Simulation summary

## PoBr (space group C2/m)
r2SCAN+rVV10 results
formation energy per atom: -0.33 eV per atom

## AlCu6Zn3 (space group P2_1/m, No. 11)
r2SCAN results
formation energy per atom: -0.13 eV per atom

## Pt5Cu6Au (space group Cmmm)
r2SCAN results
formation energy per atom: -0.15 eV per atom

## Al2Ga (space group Pnma, No. 62)
r2SCAN results
formation energy per atom: 0.07 eV per atom

## CaAgAl (space group Imma)
r2SCAN results
formation energy per atom: -0.34 eV per atom

## Br3ClOs (space group Cc, No. 9)
r2SCAN+rVV10 results
formation energy per atom: -0.29 eV per atom

## YBiTeO6 (space group P-31c)
r2SCAN results
formation energy per atom: -1.93 eV per atom

## As3Ni4S4Se (space group R3, No. 146)
r2SCAN results
formation energy per atom: -0.35 eV per atom

## CoLa4Zn2 (space group P2_1/m, No. 11)
r2SCAN results
formation energy per atom: -0.15 eV per atom

## BaSi(AsO4)2 (space group C2/m)
r2SCAN results
formation energy per atom: -2.15 eV per atom

## Li2O6PbTe (space group R3, No. 146)
r2SCAN results
formation energy per atom: -1.46 eV per atom

## FrMn5Te8 (space group C2/m, No. 12)
r2SCAN+rVV10 results
formation energy per atom: -0.57 eV per atom

## GaSnTi6 (space group Pm-3, No. 200)
r2SCAN results
formation energy per atom: -0.32 eV per atom

## CoGe3Pt4Y2 (space group P-4m2, No. 115)
r2SCAN results
formation energy per atom: -0.86 eV per atom

## CaNiSi (space group P4/nmm, No. 129)
r2SCAN results
formation energy per atom: -0.58 eV per atom

## La2Pt3CuAs4 (space group P-4m2)
r2SCAN results
formation energy per atom: -0.98 eV per atom

## ruthenium tribromide (RuBr3) (space group Pmmn, No. 59)
r2SCAN+rVV10 results
formation energy per atom: -0.41 eV per atom
lab value: RuBr3 (phase not stated): formation enthalpy = -33 kcal/mol (298 K)

## CuNbRuSn (space group F-43m, No. 216)
r2SCAN results
formation energy per atom: -0.15 eV per atom

## Mg23Sc6 (space group Fm-3m, No. 225)
r2SCAN results
formation energy per atom: 0.04 eV per atom

## Ag2CaMg4 (space group Cmmm, No. 65)
r2SCAN results
formation energy per atom: -0.14 eV per atom

## Ag2GaMg4 (space group R-3m, No. 166)
r2SCAN results
formation energy per atom: -0.11 eV per atom

## NiSbTe (space group Pmn2_1, No. 31)
r2SCAN results
formation energy per atom: -0.21 eV per atom

## Al4AuPdSr2 (space group Amm2, No. 38)
r2SCAN results
formation energy per atom: -0.62 eV per atom

## Cr2Se9V4 (space group C2/c, No. 15)
r2SCAN results
formation energy per atom: -0.91 eV per atom

## Tm5Ni2In4 (space group Pbam)
r2SCAN results
formation energy per atom: -0.62 eV per atom

## ordered Ga0.375Al0.625 (space group Cmmm, No. 65)
r2SCAN results
formation energy per atom: 0.07 eV per atom

## C8H6N2O3 (space group P2_1/c, No. 14)
r2SCAN+rVV10 results
formation energy per atom: -0.24 eV per atom

## C26H34Br2N2 (space group P-1, No. 2)
r2SCAN+rVV10 results
formation energy per atom: -0.08 eV per atom

## C16H28CoN2O8 (space group P-1, No. 2)
r2SCAN+rVV10 results
formation energy per atom: -0.36 eV per atom

## Na3PuSe8Y3 (space group R-3m, No. 166)
r2SCAN+rVV10 results
formation energy per atom: -1.89 eV per atom

## MgPt6Ti5 (space group Immm, No. 71)
r2SCAN results
formation energy per atom: -0.95 eV per atom

## Sc12TiAl3 (space group P4/mmm)
r2SCAN results
formation energy per atom: -0.16 eV per atom